MACE-MPA-0+D3(BJ) (machine-learned potential) gives trigonal Mg2BaP2O8 (space group P-3) a ΔHf of -2.92 eV per atom.